An In atom (with a share of the trapped electrons; neighbours O at 2.17, 2.17, 2.37, 2.47 and 2.56 Å; nearest metal In at 2.79 Å; 3.9 Å from the defect) at an O vacancy holding one H (charge -1; as H on metal; the missing O was bonded to 1 In, 1 Ga and 1 Zn; nearest metals Ga at 1.9 Å, Zn at 1.9 Å, In at 2.2 Å, In at 3.5 Å and Ga at 3.5 Å) in amorphous 2:1:2 indium-gallium-zinc oxide was studied in HSE06 ΔSCF on r2SCAN geometries (remark: not checked against measurements; a learned potential made the glass; it may ionize in a larger cell; metals trap two of the electrons, and in HSE06 such forms are almost never as stable as charge +1; without the cell's charged background, about 0.2 eV higher per unit of positive charge), where its core-level In 3d binding-energy shift (relative to its element's mean in the defect-free film) equals -0.85 eV.

Within LAK ΔSCF on r2SCAN geometries, an In atom (with a share of the trapped electrons; neighbours O at 2.13, 2.21 and 2.46 Å; nearest metal Ga at 2.89 Å; 3.28 Å from the defect) at interstitial H (charge -1; as a hydroxyl; nearest metals Ga at 2.4 Å, Zn at 2.6 Å, In at 2.7 Å, Ga at 2.8 Å and In at 2.9 Å) in amorphous In-Ga-Zn oxide (In:Ga:Zn = 3:2:1) (remark: not checked against measurements; a learned potential made the glass; it may ionize in a larger cell; metals trap two of the electrons, and in HSE06 such forms are almost never as stable as charge +1; without the cell's charged background, about 0.2 eV higher per unit of positive charge) is found to have a core-level In 3d binding-energy shift (relative to its element's mean in the defect-free film) of -0.35 eV.

Within r2SCAN ΔSCF, an In atom (with a share of the trapped electrons; neighbours O at 2.15, 2.18, 2.31 and 2.35 Å; nearest metal Zn at 2.64 Å; 2.8 Å from the defect) at interstitial H (charge -1; as a hydroxyl; nearest metals Ga at 2.5 Å, In at 2.8 Å, Zn at 3.1 Å, Ga at 3.2 Å and Zn at 5.4 Å) in amorphous InGaZnO4 of low density (5.24 g/cm³) (remark: not checked against measurements; a learned potential made the glass; it may ionize in a larger cell; metals trap two of the electrons, and in HSE06 such forms are almost never as stable as charge +1; includes a lasting rearrangement of the glass; without the cell's charged background, about 0.2 eV higher per unit of positive charge) is found to have a core-level In 3d binding-energy shift (relative to its element's mean in the defect-free film) of -0.42 eV.

An In atom (neighbours O at 2.09, 2.13, 2.18, 2.25 and 2.32 Å; nearest metal Zn at 3.34 Å; 2.73 Å from the defect) at an O vacancy (charge +2; the missing O was bonded to 4 In and 1 Zn; nearest metals Zn at 2.2 Å, In at 2.5 Å, In at 2.6 Å, In at 2.7 Å and In at 2.8 Å) in amorphous oxide of In and Zn in the atomic ratio 5:1 was studied in HSE06 ΔSCF on r2SCAN geometries (remark: not checked against measurements; a learned potential made the glass; without the cell's charged background, about 0.2 eV higher per unit of positive charge), where its core-level In 3d binding-energy shift (relative to its element's mean in the defect-free film) equals 0.50 eV.

An In atom (with a share of the trapped electrons; neighbours O at 2.22, 2.27, 2.29, 2.31, 2.35 and 2.44 Å; nearest metal Ga at 2.62 Å; 2.78 Å from the defect) at interstitial H (charge -1; as a hydroxyl; nearest metals Ga at 2.3 Å, Ga at 2.6 Å, Ga at 2.7 Å, In at 2.8 Å and Ga at 3.1 Å) in amorphous In-Ga oxide (In:Ga = 1:2) was studied in r2SCAN ΔSCF (remark: not checked against measurements; a learned potential made the glass; metals trap two of the electrons, and in HSE06 such forms are almost never as stable as charge +1; includes a lasting rearrangement of the glass; without the cell's charged background, about 0.2 eV higher per unit of positive charge), where its core-level In 3d binding-energy shift (relative to its element's mean in the defect-free film) equals -0.41 eV.

Within PBEsol ΔSCF on r2SCAN geometries, gold incorporated on the indium sublattice (Au_In) in cubic indium oxide (charge 0, on the In site with 6 O at 2.13 to 2.23 Å, atom: In with 6 O at 2.05 to 2.25 Å, 3.9 Å from the defect) (remark: such values missed their lab check, which had only other elements) is found to have a core-level In 3d binding-energy shift (relative to the same site in the perfect crystal) of -0.19 eV and a core-level In 3d binding-energy shift (relative to the mean over In's sites in the perfect crystal) of -0.18 eV.

An In atom (neighbours O at 2.05, 2.12, 2.16, 2.18 and 2.23 Å; nearest metal Ga at 2.99 Å) in amorphous oxide of In and Ga in the atomic ratio 3:1 (sample 1, generated by quenching, no defect introduced) was studied in LAK ΔSCF on r2SCAN geometries (remark: not checked against measurements; a learned potential made the glass), where its core-level In 3d binding-energy shift (relative to its element's mean in the defect-free film) equals 0.15 eV.

An In atom (neighbours O at 2.04, 2.14, 2.23 and 2.31 Å; H at 1.86 Å; nearest metal In at 3.13 Å; 1.86 Å from the defect) at an O vacancy holding two H (charge 0; as two H on metals; the missing O was bonded to 3 In and 1 Zn; nearest metals In at 2.0 Å, In at 2.2 Å, In at 2.3 Å, Zn at 3.1 Å and Ga at 3.6 Å) in amorphous In-Ga-Zn oxide (In:Ga:Zn = 2:1:1) was studied in HSE06 ΔSCF on r2SCAN geometries (remark: not checked against measurements; a learned potential made the glass), where its core-level In 3d binding-energy shift (relative to its element's mean in the defect-free film) equals 0.33 eV.

An In atom (bonded to 5 O at 2.05 to 2.40 Å; 3.2 Å from the defect's centre; 5.5 Å into the amorphous In3GaZn2O8 from the interface) at an O vacancy (charge +2; 2.8 Å into the amorphous In3GaZn2O8 from the interface) in a stack of a-Al2O3-coated a-In3GaZn2O8 was studied in PBEsol ΔSCF on HSE06 geometries (remark: atoms' shifts narrowly missed their lab check; one small model of the interface; includes a wider rearrangement of the stack; atoms move off their sites), where its core-level In 3d binding-energy shift (relative to the same atom without the defect) equals 0.32 eV, its initial-state part of the In 3d shift (relative to the same atom without the defect) equals 0.35 eV and its final-state (screening) part of the In 3d shift (relative to the same atom without the defect) equals -0.03 eV.

An In atom (neighbours O at 2.03, 2.08, 2.20 and 2.36 Å; H at 1.86 Å; nearest metal In at 3.09 Å; 1.86 Å from the defect) at an O vacancy holding two H (charge +2; as one H on metal and a hydroxyl; the missing O was bonded to 2 In and 2 Zn; nearest metals In at 2.0 Å, Zn at 2.2 Å, In at 2.4 Å, Zn at 2.7 Å and Zn at 3.1 Å) in amorphous 3:1:1 indium-gallium-zinc oxide was studied in r2SCAN ΔSCF (remark: not checked against measurements; a learned potential made the glass; without the cell's charged background, about 0.2 eV higher per unit of positive charge), where its core-level In 3d binding-energy shift (relative to its element's mean in the defect-free film) equals 0.51 eV.

An In atom (with a share of the trapped electrons; neighbours O at 2.07, 2.18 and 2.22 Å; nearest metal In at 2.84 Å; 1.69 Å from the defect) at an O vacancy (charge 0; the missing O was bonded to 4 In; nearest metals In at 1.7 Å, In at 1.8 Å, In at 2.5 Å, Zn at 2.9 Å and In at 2.9 Å) in amorphous oxide of In and Zn in the atomic ratio 1:2 was studied in HSE06 ΔSCF on r2SCAN geometries (remark: not checked against measurements; a learned potential made the glass; includes a lasting rearrangement of the glass), where its core-level In 3d binding-energy shift (relative to its element's mean in the defect-free film) equals -0.16 eV.

Within r2SCAN ΔSCF on HSE06 geometries, an In atom (bonded to 5 O at 2.04 to 2.23 Å; 6.5 Å into the amorphous InGaZnO4 from the interface) in a stack of a-Al2O3-coated a-InGaZnO4 (remark: atoms' shifts narrowly missed their lab check; one small model of the interface) is found to have a core-level In 3d binding-energy shift (relative to the mean line inside the amorphous InGaZnO4) of 0.27 eV.

Germanium incorporated on the phosphorus sublattice (Ge_P) in zincblende indium phosphide (charge -1, atom: In with 1 Ge at 2.55 Å and 3 P at 2.58 Å, 2.5 Å from the defect) was studied in r2SCAN ΔSCF (remark: such values missed their lab check, which had only other elements; one k-point can split like atoms by about 0.3 eV), where its core-level In 3d binding-energy shift (relative to the perfect crystal) equals -0.61 eV, its initial-state part of the In 3d shift (relative to the perfect crystal) equals -0.55 eV and its final-state (screening) part of the In 3d shift (relative to the perfect crystal) equals -0.06 eV.

An In atom (bonded to 5 O at 2.03 to 2.27 Å; 4.1 Å into the amorphous InGaZnO4 from the interface) in a stack of a-SiO2-coated a-InGaZnO4 was studied in PBEsol ΔSCF on HSE06 geometries (remark: atoms' shifts narrowly missed their lab check; one small model of the interface), where its core-level In 3d binding-energy shift (relative to the mean line inside the amorphous InGaZnO4) equals 0.13 eV, its initial-state part of the In 3d shift (relative to the mean line inside the amorphous InGaZnO4) equals 0.14 eV and its final-state (screening) part of the In 3d shift (relative to the mean line inside the amorphous InGaZnO4) equals -0.01 eV.

Within r2SCAN ΔSCF, an In atom (neighbours O at 2.12, 2.13, 2.14, 2.22 and 2.37 Å; nearest metal Zn at 3.27 Å) in amorphous 1:1:4 indium-gallium-zinc oxide (sample 3, generated by quenching, no defect introduced) (remark: not checked against measurements; a learned potential made the glass) is found to have a core-level In 3d binding-energy shift (relative to its element's mean in the defect-free film) of 0.29 eV.

Within HSE06 ΔSCF on r2SCAN geometries, an In atom (neighbours O at 2.05, 2.07, 2.17, 2.27 and 2.42 Å; nearest metal Zn at 3.10 Å; 3.54 Å from the defect) at an O vacancy (charge +2; the missing O was bonded to 1 In, 1 Ga and 2 Zn; nearest metals Zn at 1.8 Å, In at 2.3 Å, Zn at 2.5 Å, Zn at 3.0 Å and Ga at 3.1 Å) in amorphous 1:1:2 indium-gallium-zinc oxide (remark: not checked against measurements; a learned potential made the glass; includes a lasting rearrangement of the glass; without the cell's charged background, about 0.2 eV higher per unit of positive charge) is found to have a core-level In 3d binding-energy shift (relative to its element's mean in the defect-free film) of 0.25 eV.

Within LAK ΔSCF on r2SCAN geometries, an In atom (with a share of the trapped electrons; neighbours O at 2.15, 2.19, 2.20, 2.20 and 2.50 Å; nearest metal In at 2.78 Å; 3.6 Å from the defect) at interstitial H (charge -1; as a hydroxyl; nearest metals Ga at 2.5 Å, In at 2.7 Å, Ga at 2.8 Å, In at 3.1 Å and Ga at 3.3 Å) in amorphous In-Ga oxide (In:Ga = 1:1) (remark: not checked against measurements; a learned potential made the glass; it may ionize in a larger cell; metals trap two of the electrons, and in HSE06 such forms are almost never as stable as charge +1; includes a lasting rearrangement of the glass; without the cell's charged background, about 0.2 eV higher per unit of positive charge) is found to have a core-level In 3d binding-energy shift (relative to its element's mean in the defect-free film) of -0.62 eV.

A metal with a share of the trapped electrons at an O vacancy holding one H (charge -1; with two electrons trapped on metals) in amorphous 5:1:6 indium-gallium-zinc oxide was studied in r2SCAN ΔSCF (remark: not checked against measurements; a learned potential made the glass; without the cell's charged background, about 0.2 eV higher per unit of positive charge; most sites may ionize in a larger cell; some sites aren't minima in HSE06; some sites include a lasting rearrangement of the glass; most sites are probably less stable than at charge +1), where its core-level In 3d binding-energy shift (relative to its element's mean in the defect-free film, mean over 14 sites where that is In) equals -0.35 eV, its core-level In 3d binding-energy shift (relative to its element's mean in the defect-free film, lowest of 14 sites where that is In) equals -0.71 eV, its core-level In 3d binding-energy shift (relative to its element's mean in the defect-free film, highest of 14 sites where that is In) equals -0.05 eV, its core-level In 3d binding-energy shift (relative to its element's mean in the defect-free film, mean over the 4 sites where it's bonded to 3 O) equals -0.27 eV, its core-level In 3d binding-energy shift (relative to its element's mean in the defect-free film, mean over the 4 sites where it's bonded to 3 O and 1 H) equals -0.36 eV and its core-level In 3d binding-energy shift (relative to its element's mean in the defect-free film, mean over the 5 sites where it's bonded to 4 O) equals -0.36 eV.

Within r2SCAN ΔSCF, an In atom (neighbours O at 2.07, 2.13, 2.15, 2.16, 2.24 and 2.37 Å; nearest metal Zn at 2.94 Å; 2.81 Å from the defect) at interstitial H (charge +1; as a hydroxyl; nearest metals In at 2.5 Å, In at 2.6 Å, In at 2.8 Å, Ga at 3.1 Å and In at 3.1 Å) in amorphous 4:1:1 indium-gallium-zinc oxide (remark: not checked against measurements; a learned potential made the glass; without the cell's charged background, about 0.2 eV higher per unit of positive charge) is found to have a core-level In 3d binding-energy shift (relative to its element's mean in the defect-free film) of 0.13 eV.

The nearest metal to an H on metal at an O vacancy holding two H (charge 0) in amorphous 5:1:3 indium-gallium-zinc oxide was studied in HSE06 ΔSCF on r2SCAN geometries (remark: not checked against measurements; a learned potential made the glass; some sites include a lasting rearrangement of the glass), where its core-level In 3d binding-energy shift (relative to its element's mean in the defect-free film, mean over 6 sites where that is In) equals 0.11 eV, its core-level In 3d binding-energy shift (relative to its element's mean in the defect-free film, lowest of 6 sites where that is In) equals -0.64 eV, its core-level In 3d binding-energy shift (relative to its element's mean in the defect-free film, highest of 6 sites where that is In) equals 0.64 eV and its scatter (1σ) of the core-level In 3d binding-energy shift (over 6 sites where that is In) equals 0.43 eV.

Within r2SCAN ΔSCF, an In atom (neighbours O at 2.08, 2.13, 2.13 and 2.13 Å; H at 1.83 Å; nearest metal In at 3.07 Å; 1.83 Å from the defect) at an O vacancy holding one H (charge +1; as H on metal; the missing O was bonded to 3 In; nearest metals In at 2.0 Å, In at 2.3 Å, In at 2.4 Å, In at 3.1 Å and In at 3.6 Å) in amorphous In-Ga-Zn oxide (In:Ga:Zn = 10:1:1) (remark: not checked against measurements; a learned potential made the glass; without the cell's charged background, about 0.2 eV higher per unit of positive charge) is found to have a core-level In 3d binding-energy shift (relative to its element's mean in the defect-free film) of 0.14 eV.

Within LAK ΔSCF on r2SCAN geometries, the nearest metal to an H on metal at interstitial H (charge -1) in amorphous 2:2:1 indium-gallium-zinc oxide (remark: not checked against measurements; a learned potential made the glass; without the cell's charged background, about 0.2 eV higher per unit of positive charge; some sites aren't minima in HSE06; some sites include a lasting rearrangement of the glass; most sites probably have a lower form) is found to have a core-level In 3d binding-energy shift (relative to its element's mean in the defect-free film, mean over 15 sites where that is In) of -0.19 eV, a core-level In 3d binding-energy shift (relative to its element's mean in the defect-free film, lowest of 15 sites where that is In) of -0.66 eV, a core-level In 3d binding-energy shift (relative to its element's mean in the defect-free film, highest of 15 sites where that is In) of 0.45 eV, a core-level In 3d binding-energy shift (relative to its element's mean in the defect-free film, mean over the 5 sites where it's bonded to 4 O and 1 H) of -0.28 eV and a core-level In 3d binding-energy shift (relative to its element's mean in the defect-free film, mean over the 8 sites where it's bonded to 5 O and 1 H) of -0.16 eV.

An In atom (bonded to 4 O at 2.05 to 2.17 Å; 5.0 Å into the amorphous InGaZn4O7 from the interface) in a stack of a-Al2O3-coated a-InGaZn4O7 was studied in r2SCAN ΔSCF on HSE06 geometries (remark: atoms' shifts narrowly missed their lab check; one small model of the interface), where its core-level In 3d binding-energy shift (relative to the mean line inside the amorphous InGaZn4O7) equals 0.19 eV.

An In atom (with a share of the trapped electrons; neighbours O at 2.03, 2.21, 2.52 and 2.55 Å; nearest metal Ga at 2.59 Å; 2.82 Å from the defect) at an O vacancy holding one H (charge -1; as H on metal; the missing O was bonded to 3 Ga; nearest metals Ga at 1.8 Å, Ga at 2.0 Å, Ga at 2.3 Å, In at 2.8 Å and Ga at 2.9 Å) in amorphous 1:4:1 indium-gallium-zinc oxide was studied in LAK ΔSCF on r2SCAN geometries (remark: not checked against measurements; a learned potential made the glass; metals trap two of the electrons, and in HSE06 such forms are almost never as stable as charge +1; includes a lasting rearrangement of the glass; without the cell's charged background, about 0.2 eV higher per unit of positive charge), where its core-level In 3d binding-energy shift (relative to its element's mean in the defect-free film) equals 0.12 eV.

An In atom (with a share of the trapped electrons; neighbours O at 2.10, 2.13 and 2.23 Å; nearest metal Zn at 2.61 Å; 4.19 Å from the defect) at an O vacancy holding one H (charge -1; as H on metal; the missing O was bonded to 3 In and 1 Zn; nearest metals In at 2.2 Å, In at 2.2 Å, Zn at 2.3 Å, In at 2.3 Å and Ga at 3.2 Å) in amorphous 4:2:3 indium-gallium-zinc oxide was studied in LAK ΔSCF on r2SCAN geometries (remark: not checked against measurements; a learned potential made the glass; it may ionize in a larger cell; metals trap two of the electrons, and in HSE06 such forms are almost never as stable as charge +1; without the cell's charged background, about 0.2 eV higher per unit of positive charge), where its core-level In 3d binding-energy shift (relative to its element's mean in the defect-free film) equals -0.83 eV.

An In atom (bonded to 5 O at 2.06 to 2.28 Å; 4.1 Å from the defect's centre; 2.5 Å into the amorphous InGaZnO4 from the interface) at an O vacancy with added H (charge +3; 0.2 Å into the amorphous InGaZnO4 from the interface) in a stack of a-HfO2-coated a-InGaZnO4 was studied in HSE06 ΔSCF (remark: atoms' shifts narrowly missed their lab check; one small model of the interface; includes a wider rearrangement of the stack; atoms move off their sites; the passivant doesn't stay bonded at the defect), where its core-level In 3d binding-energy shift (relative to the same atom without the defect) equals 0.24 eV.

An In atom (with a share of the trapped electrons; neighbours O at 2.19, 2.23, 2.35, 2.45 and 2.55 Å; nearest metal Zn at 2.72 Å; 2.04 Å from the defect) at an O vacancy (charge 0; the missing O was bonded to 1 In, 1 Ga and 1 Zn; nearest metals Zn at 1.7 Å, In at 2.0 Å, Ga at 2.6 Å, Zn at 3.2 Å and Ga at 3.6 Å) in amorphous In-Ga-Zn oxide (In:Ga:Zn = 1:3:2) was studied in r2SCAN ΔSCF (remark: not checked against measurements; a learned potential made the glass), where its core-level In 3d binding-energy shift (relative to its element's mean in the defect-free film) equals -0.61 eV.

Within HSE06 ΔSCF on r2SCAN geometries, an In atom (with a share of the trapped electrons; neighbours O at 2.12, 2.15 and 2.16 Å; nearest metal Zn at 3.12 Å; 3.01 Å from the defect) at interstitial H (charge -1; as a hydroxyl; nearest metals Zn at 2.6 Å, In at 2.7 Å, In at 2.8 Å, Zn at 2.9 Å and Zn at 2.9 Å) in amorphous oxide of In and Zn in the atomic ratio 1:3 (remark: not checked against measurements; a learned potential made the glass; it may ionize in a larger cell; metals trap two of the electrons, and in HSE06 such forms are almost never as stable as charge +1; without the cell's charged background, about 0.2 eV higher per unit of positive charge) is found to have a core-level In 3d binding-energy shift (relative to its element's mean in the defect-free film) of -0.93 eV.

Within HSE06 ΔSCF on r2SCAN geometries, an In atom (with a share of the trapped electrons; neighbours O at 2.09, 2.29, 2.37 and 2.52 Å; nearest metal Zn at 2.97 Å; 1.81 Å from the defect) at an O vacancy (charge 0; the missing O was bonded to 2 In, 1 Ga and 1 Zn; nearest metals Zn at 1.8 Å, In at 1.8 Å, Ga at 2.3 Å, In at 2.6 Å and Zn at 3.3 Å) in amorphous 1:3:6 indium-gallium-zinc oxide (remark: not checked against measurements; a learned potential made the glass; it may ionize in a larger cell) is found to have a core-level In 3d binding-energy shift (relative to its element's mean in the defect-free film) of -0.88 eV.

An In atom (neighbours O at 2.05, 2.08, 2.16, 2.19 and 2.21 Å; nearest metal In at 3.04 Å; 2.76 Å from the defect) at an O vacancy (charge +2; the missing O was bonded to 3 In; nearest metals In at 2.2 Å, In at 2.2 Å, In at 2.8 Å, In at 3.3 Å and In at 3.6 Å) in amorphous oxide of In and Zn in the atomic ratio 2:1 was studied in LAK ΔSCF on r2SCAN geometries (remark: not checked against measurements; a learned potential made the glass; includes a lasting rearrangement of the glass; without the cell's charged background, about 0.2 eV higher per unit of positive charge), where its core-level In 3d binding-energy shift (relative to its element's mean in the defect-free film) equals 0.33 eV.

An In atom (with a share of the trapped electrons; neighbours O at 2.15, 2.15, 2.28 and 2.35 Å; nearest metal In at 2.94 Å; 2.03 Å from the defect) at an O vacancy (charge 0; the missing O was bonded to 2 In and 2 Ga; nearest metals In at 2.0 Å, In at 2.0 Å, Ga at 2.1 Å, Ga at 2.5 Å and Ga at 3.1 Å) in amorphous oxide of In and Ga in the atomic ratio 1:5 was studied in r2SCAN ΔSCF (remark: not checked against measurements; a learned potential made the glass), where its core-level In 3d binding-energy shift (relative to its element's mean in the defect-free film) equals -0.43 eV.

Within r2SCAN ΔSCF, an In atom (neighbours O at 2.05, 2.22, 2.33, 2.44 and 2.63 Å; H at 1.70 Å; nearest metal Zn at 3.05 Å; 1.7 Å from the defect) at interstitial H (charge -1; as H on metal; nearest metals In at 1.7 Å, Ga at 1.9 Å, Zn at 2.9 Å, Ga at 3.0 Å and Ga at 3.2 Å) in amorphous 3:1:2 indium-gallium-zinc oxide (remark: not checked against measurements; a learned potential made the glass; usually not the lowest form at this charge; without the cell's charged background, about 0.2 eV higher per unit of positive charge) is found to have a core-level In 3d binding-energy shift (relative to its element's mean in the defect-free film) of 0.19 eV.